Simulation summary

Compound & Space group & System & Theory & Result \\
\hline
Au$_2$CaSrZn & Imm2, no. 44 & +2% [001] uniaxial strain, lateral dimensions fixed & r2SCAN-L & density of states within about 0.2 eV of the Fermi level 0.456 states/eV per atom \\
NaLiAgAs & F-43m & - & PBEsol+D3(BJ) & volume 16 Å³ per atom \\